{"compound": "YScN₂", "space_group": "C2/m", "system": "(010) face, 14.9 Å film", "method": "DFT (r2SCAN)", "electron affinity [eV]": 2.58}